Calculated properties

crystal; symmetry; case; functional; remark; result; measured
hexagonal Hf6PtSe2; P-62m, no. 189; (10-10)-oriented surface, 19.2-Å-thick slab; SCAN+rVV10; -; electronic density of states near the Fermi level (within about 0.2 eV) 0.634 states/eV per atom; -
trigonal Pb3HfZr2O9; P3m1, no. 156; Sn replacing Pb (site 3 of 3), 1 out of 9; GGA-PBEsol; -; substitution energy E_sub 0.0 eV; -
Mg4GaSn; P4/mmm; (101) surface, 3.8 Å film; GGA-PBEsol; -; electronic density of states near the Fermi level (within about 0.2 eV) 0.546 states/eV per atom; -
monoclinic HfZrSe2Te2; Pm, no. 6; ultrathin sheet, 4-layer-thick film; MVS; -; theoretical band-gap energy 0.2 eV; -
trigonal CdZn3S3Se; P3m1, no. 156; neutral vacant Cd site, 32 atoms/cell; r²SCAN; -; "mean radial shift ⟨Δr⟩ of the defect's first neighbours (negative if inward) -0.165 angstrom; greatest distance moved by any host atom 0.212 angstrom"; -
orthorhombic Sc2ZrNiAu2Al3; Amm2, no. 38; (010)-oriented surface, 6.2-Å-thick slab; HSE; doubtful: it includes the strain energy of another functional's geometry; γ_surf 1.7 J/m²; -
Magnéli phase Ti6O11; -; S replacing O (site 3 of 11), 1 out of 22; r²SCAN; -; "electronic density of states near the Fermi level (within about 0.4 eV) 0.326 states/eV per atom; spin polarization near the Fermi level 55.10 %; total magnetization of the cell 4 Bohr magnetons; largest on-site spin moment 0.466 Bohr magnetons"; -
tetragonal Ni2Si; I4/mmm, no. 139; -; r²SCAN; -; "lattice parameter along the a axis 3.743 angstrom; unit-cell parameter c 5.201 angstrom; ρ 6.630 g/cm3; avg. NN distance rNN 2.279 angstrom; mean bond length at the Ni site for 10-fold coordination 2.490 angstrom"; Ni2Si (Pnma): density = 7.2 g/cm³ (290 K)
tetragonal Sr2Cu; I4/mcm, no. 140; (101)-oriented surface, 5.1-Å-thick slab; PET-MAD-S 1.6 (machine-learned potential); -; γ_surf 0.4 J/m²; -
tetragonal Sc3Mo4; I4/mmm, no. 139; (001)-oriented surface, 12.6-Å-thick slab; HSE; doubtful: it includes the strain energy of another functional's geometry; γ_surf 0.8 J/m²; -
tetragonal Ta4Ir5; I4/mmm, no. 139; Ag replacing Ir (next to 6 Ir and 6 Ta), 1 out of 15; optPBE-vdW; -; electronic density of states near the Fermi level (within about 0.4 eV) 0.704 states/eV per atom; -
tetragonal PdNiGe; P4/nmm, no. 129; As replacing Pd, 1 out of 8; HSE; -; substitution energy E_sub 2.8 eV; -
rhombohedral ZnGaAsS; R3m, no. 160; (11-20)-oriented surface, 5.9-Å-thick slab; GGA-PBEsol; -; EA 4.4 eV; -
YLuS3; Cmcm; -; GGA-PBEsol; -; median optical transition energy 5.019 eV; -
monoclinic MgCd3Sn2O8; Pm, no. 6; neutral O self-interstitial, 56-atom cell, chemical potentials of the pure elements; GGA-PBEsol; -; E_form 1.4 eV; -
AuAsTe; Pnma; -; GGA-PBEsol; -; electronic density of states near the Fermi level (within about 0.4 eV) 0.306 states/eV per atom; -
tetragonal MgMnPt2; P4/mmm, no. 123; Mo replacing Mn, 1 out of 8; BLYP; "not the ground state; doubtful: it includes the strain energy of another functional's geometry"; substitution energy E_sub 1.8 eV; -
rhombohedral Nb2V3Al; R-3m, no. 166; -; WC; -; electronic density of states near the Fermi level (within about 0.4 eV) 1.114 states/eV per atom; -
tetragonal Rh2PtNi; P4/mmm, no. 123; Li replacing Ni, 1 out of 8; GGA-PBEsol; -; substitution energy E_sub -0.5 eV; -
tetragonal K2TeI4; I4/mmm, no. 139; neutral vacant I site, 28 atoms/cell; TASK; -; "total magnetization of the cell 1 Bohr magnetons; largest on-site spin moment 0.328 Bohr magnetons"; -
trigonal Hf3Ta2NbC6; P3m1, no. 156; vanadium replacing Ta (site 1 of 2), 1 out of 6; r²SCAN; -; "lattice parameter along the a axis 3.209 angstrom; unit-cell parameter c 15.72 angstrom; ⟨d⟩ from the doped site to its 6 NNs 2.226 angstrom; change in average atomic volume -0.820 %"; -
orthorhombic FePtPdNi5; Pmmm, no. 47; neutral Pt on the Pd site, 32-atom cell, chemical potentials of the pure elements; PET-OMat-S (machine-learned potential); -; E_form -0.3 eV; -
rhombohedral Ca4Pt3; R-3m, no. 166; neutral Pt self-interstitial, 28 atoms/cell; r²SCAN; -; electronic density of states near the Fermi level (within about 0.4 eV) 0.302 states/eV per atom; -
rhombohedral TiPt2Al4; R-3m, no. 166; -; HSE; -; theoretical band-gap energy 0.0 eV; -